Simulation summary

We ran RPBE//rev-vdW-DF2 on SiBr$_{2}$(CH$_{3}$)$_{2}$ on Mo(110) (remark: the same calculation in rev-vdW-DF2 missed its lab check) and found that its E$_{ads}$ (negative if bound) is 0.15 eV and its E$_{form}$ using CH$_{4}$, SiH$_{4}$, HBr and H$_{2}$ gases as references is -0.80 eV. We ran r2SCAN+rVV10 on rescaled rev-vdW-DF2 geometries on a single silver solute atom on a substitutional site 5.4 Å below the (100) surface of copper (remark: the same calculation in rev-vdW-DF2 missed its lab check on pure metals) and found that its reaction energy ΔE for host + Ag(s) → Ag-substituted host + Cu(s) is 0.52 eV. We ran rev-vdW-DF2 on an ordered monolayer of the aminosilane C15H35NSi (O-H* + R-SiMe2(NMe2) → O-SiMe2R* + HNMe2, R = undecyl) on OH-terminated α-Al$_{2}$O$_{3}$(0001) with a bridging OH density of 15.3 nm⁻² (2.56 molecules per nm², 2 per cell) (remark: not checked against measurements) and found that its average reaction energy per adsorbate (uncoated surface and gas as reference, negative = favourable) is -1.04 eV and its reaction energy per unit area relative to the uncoated surface and gas-phase molecules (negative = favorable) is -2.7 eV/nm². When tetrakis(dimethylamido)hafnium adsorbed on a full inhibitor layer of 1,2,4-triazole (bound by triazole + OH* → C2H2N3* + H2O; 4.2 per nm²) on amorphous HfO$_{2}$ with 6.7 OH/nm² (1.19 nm² cell) is calculated with HSE06-D3(BJ)//r2SCAN+rVV10 (remark: not checked against measurements; one patch of a glass that a learned potential made), the adsorption energy for molecular (undissociated) adsorption, negative if favorable is -1.31 eV.